[HSE06] interstitial oxygen near the interface of an Al2O3 layer on As-terminated In0.5Ga0.5As(001), 0.2 Å into the In0.5Ga0.5As from interface 1, the upper As-terminated (001) face of In0.5Ga0.5As against Al2O3, bonded to 1 Al + 1 As at charge +2, bonded to 1 Al + 1 As at charge 0 (remark: one site in one model; one charge is only metastable; includes a wider rearrangement of the stack; this method missed its lab check; includes rebonding): defect level above the In0.5Ga0.5As VBM for a change of charge from +1 to 0 with atoms frozen in the initial-state geometry = 0.61 eV, E(q = 0, geometry of q = +1) − E(q = 0, relaxed geometry) = 0.83 eV, ΔQ between the relaxed geometries of charge states +1 and 0 = 8.4 amu^½ Å